| formula | symmetry | system | functional | result |
|---|---|---|---|---|
| ytterbium vanadate (YbVO₄) | I4₁/amd, #141 | (100) surface, 3.5 Å slab | LDA | density of states within about 0.2 eV of the Fermi level 1.610 states/eV per atom; spin polarisation near the Fermi level -98.17 %; largest spin moment on one atom 0.760 μB |
| In₂AlN₂P(010) surface | Imm2, #44 | 5.0 Å slab | PBEsol | surface energy 0.4 J/m² |
| Hf2Ti4In3 | C2/m | (100) surface, 13.8 Å film | r²SCAN | calculated band gap 0.0 eV |
| intermetallic Zn₇Ga₃ | P1̄, #2 | neutral Ga-on-Zn antisite defect (Ga_Zn) (site 3 of 4), supercell of 30 atoms | PBEsol | density of states within about 0.4 eV of the Fermi level 0.290 states/eV per atom |